Calculated properties

Fe-Cd compound FeCd2 [Cmcm], on the lattice of FeZn2 / PBEsol+DMFT / maximum long-time d-shell magnetic moment in the paramagnetic phase 1.545 μ_B / largest instantaneous d-shell magnetic moment 2.125 μ_B / QP mass enhancement 3.589